{"formula": "Al3Fe2Mn", "sg": "P4/mmm", "xc": "DFT (LDA)", "calculated electronic band gap [eV]": 0.00}
{"formula": "LaNaTe2", "sg": "R-3m", "xc": "DFT-PBEsol", "wavenumber of the lowest-lying optical phonon at the Brillouin zone centre (negative if imaginary) [1/cm]": 89.50, "average high-frequency dielectric constant": 7.420, "average κL at 300 K [W/(m·K)]": 1.836, "300 K lattice thermal conductivity (LTC) transverse to the c axis [W/(m·K)]": 2.256, "c-axis lattice thermal conductivity at 300 K [W/(m·K)]": 0.996, "average κL at 300 K (isotopically pure) [W/(m·K)]": 1.854}
{"formula": "K2Li4BiSb", "sg": "Pmm2", "case": "-2.25% uniaxial strain along [001]", "xc": "DFT (r2SCAN)", "wavenumber of the lowest-lying optical phonon at the Brillouin zone centre (negative if imaginary) [1/cm]": 63.42}
{"formula": "Ag2HgSnSeS3", "sg": "Cm", "xc": "DFT (r2SCAN)", "average bond length from S to its 4 closest atoms [Å]": 2.524, "average bond length from Se to its 4 closest atoms [Å]": 2.647}
{"formula": "Ag2LaSb2Zr", "sg": "P-3m1", "xc": "hybrid DFT (HSE06)", "remark": "without LO-TO splitting", "top zone-centre optical mode [1/cm]": 183}
{"formula": "Be4KLi2NaP4", "sg": "C2/m", "xc": "PET-OMAD-S (machine-learned potential)", "heat of formation [eV per atom]": -0.48}
{"formula": "Ge4Hf3NbTa4", "sg": "Amm2", "xc": "rev-vdW-DF2", "remark": "doubtful: it includes the strain energy of another functional's geometry", "heat of formation [eV per atom]": -0.52}
{"formula": "InAlB2P4", "sg": "Pmm2", "xc": "DFT-PBEsol", "remark": "doubtful", "average electron effective mass [m_0]": 0.47}
{"formula": "MgLuPt2Al2", "sg": "P-3m1", "xc": "DFT-PBEsol", "mean atomic volume [Å^3/atom]": 17.2}
{"formula": "RbInSbH", "sg": "P3m1", "case": "on the lattice of RbGaSbH", "xc": "hybrid DFT (HSE06)", "calculated electronic band gap [eV]": 1.91}
{"formula": "CGaSc2Zr", "sg": "P4/mmm", "xc": "DFT (r2SCAN)", "heat of formation [eV per atom]": -0.78}
{"formula": "Pt6CdAg3", "sg": "Pm", "case": "+1.5% biaxial strain in the (010) plane", "xc": "r2SCAN+SOC", "density of electronic states g(E) within roughly 0.2 eV on either side of the Fermi level [states/eV per atom]": 0.545}
{"formula": "In2GaAuO6", "sg": "P-1", "xc": "MACE-MPA-0 (machine-learned potential)", "bulk modulus B [GPa]": 142}
{"formula": "SeSnTe", "sg": "P-3m1", "case": "+1.5% biaxial strain in the (0001) plane", "xc": "rVV10", "remark": "doubtful", "density of electronic states g(E) within roughly 0.2 eV on either side of the Fermi level [states/eV per atom]": 0.688}
{"formula": "AgAlIrNb", "sg": "F-43m", "xc": "optB88-vdW", "mean atomic volume [Å^3/atom]": 16.3}
{"formula": "CdMg3Te4", "sg": "P-43m", "xc": "DFT (LDA)", "low-frequency dielectric constant": 8.5}